Crystal  Symmetry  Functional  Net moment [μB per atom]
Ra4LuMn3O12  R-3m  r2SCAN+U  0.40